crystal & space group & theory & remark & highest Γ-point phonon frequency [1/cm] \\
\hline
In3LiSc3Si2 & P-62m & PBEsol & without LO-TO splitting & 462 \\
ZnIr2Te4 & Fd-3m & r2SCAN & without LO-TO splitting & 206 \\